We ran r2SCAN on MgMn3STe3 (Amm2) (remark: not the ground state; doubtful) and found that its conduction-band effective mass is 1.74 m0. We ran SOGGA on the gold aluminum telluride AuAlTe2 (I-42d) (remark: doubtful: the gap is so narrow that the bands may be inverted) and found that its conduction-band effective mass is 0.04 m0. When the sodium cadmium antimonide NaCdSb (P6_3/mmc) is calculated with rSCAN, the conduction-band effective mass is 0.06 m0. When TaSbO5 (P4/nmm) is calculated with r2SCAN, the conduction-band effective mass is 0.44 m0. We ran PBEsol on In2SbAsS6 (Pmn2_1) and found that its conduction-band effective mass is 0.41 m0. We ran PBEsol on the indium tantalum fluoride InTaF6 (R-3) (remark: doubtful) and found that its conduction-band effective mass is 2.85 m0. When Rb2YScSe2S2 (P2/m) is calculated with PBEsol (remark: doubtful), the conduction-band effective mass is 0.58 m0. We ran r2SCAN on the Li-Ti-Rh-Pb compound LiTiRhPb (F-43m) (remark: doubtful) and found that its conduction-band effective mass is 4.31 m0. When the cesium gold bromide Cs4AuBr3 (Cmmm) is calculated with GAM, the conduction-band effective mass is 0.61 m0. We ran r²SCAN+D3(BJ)-ATM on the aluminum gallium sulfide AlGaS3 (Cc) and found that its conduction-band effective mass is 0.35 m0. When Ga2Ge2TeS (P2/m) is calculated with TASK, the conduction-band effective mass is 0.13 m0. We ran PBEsol on CaIn2Te4 (I4/m) and found that its conduction-band effective mass is 0.25 m0. We ran HLE17 on the barium calcium hafnium oxide Ba2Ca4HfO8 (I4/mmm) and found that its conduction-band effective mass is 0.85 m0. We ran r2SCAN on the gallium scandium indium nitride GaSc2In3N6 (P3m1) and found that its conduction-band effective mass is 0.19 m0. When Rb2HgTe (Fm-3m) is calculated with rMS-RPBEl, the conduction-band effective mass is 0.44 m0. We ran PBEsol on KLaSTe (R3m) and found that its conduction-band effective mass is 0.62 m0. When Li2GaO2F (P-3m1) is calculated with TASK, the conduction-band effective mass is 0.60 m0. We ran r2SCAN on Hg2MgSeTe2 (Cm) and found that its conduction-band effective mass is 0.05 m0. We ran r2SCAN on BeAgAuSiS4 (I-4) and found that its conduction-band effective mass is 0.25 m0. We ran r2SCAN on PbGe3O8 (Cmmm) and found that its conduction-band effective mass is 0.18 m0. When the magnesium cadmium zinc sulfide MgCdZnS3 (Cm) is calculated with PBEsol, the conduction-band effective mass is 0.19 m0. We ran HSE12 on the calcium aluminum sulfide CaAl2S4 (P-42m) and found that its conduction-band effective mass is 0.33 m0. When LaLuO3 (P63/mmc) is calculated with r²SCAN+rVV10, the conduction-band effective mass is 0.44 m0. We ran PBEsol on Zn5Se2S2Te (Imm2) and found that its conduction-band effective mass is 0.12 m0.